DFT results

formula & case & functional & remark & energy of the transition state less that on the clean surface, both relative to the gas [eV] \\
\hline
the reaction Mo(N(CH3)2)4* + H* → Mo(N(CH3)2)3* + HN(CH3)2* on Mo(110) precovered with 4.6 H per nm² & 1.75 nm² cell & optB88-vdW//rev-vdW-DF2 & the same calculation in rev-vdW-DF2 missed its lab check on clean surfaces' barriers; the clean surface's cell may differ in width & 0.02 \\
reaction Ru(cymene)(tmm)* → Ru(cyclo[C(CH(CH3)2)CHCHC(CH2)CHCH])(tmm)* + H* on Ru(0001) precovered with 5.0 H per nm² & 1.59 nm² cell, cymene: p-cymene, tmm: trimethylenemethane & RPBE//rev-vdW-DF2 & the search may have missed a lower arrangement of the layer & 0.11 \\
Ir–F bond scission in IrF* to give Ir* and F* on Si-modified Ir(111) (16.5 Si adatoms per nm²) & lateral cell area: 1.03 nm² & optB88-vdW//rev-vdW-DF2 & the same calculation in rev-vdW-DF2 missed its lab check on clean surfaces' barriers; the layer has a lower arrangement that the search missed; the barrier may be far too high, as the path may not begin at the reactant's lowest pose; the surface itself rearranges; counts from the reactant's rearranged layer; the top may be too high, as its layer is in a higher form than the reactant's; the layer is metastable & -2.28 \\
reaction Ti(N(CH3)2)4* → Ti(CH3NCH2)(N(CH3)2)3* + H* on Si-terminated C54-TiSi2(111) precovered with 17.6 Ti per nm² & lateral cell area: 1.82 nm² & rev-vdW-DF2 & this method missed its lab check on clean surfaces' barriers; the barrier may be too high, as the path starts above the reactants' lowest state; the program warned about an electronic state; the clean surface was searched harder than the layer; it binds differently on the clean surface & -2.24 \\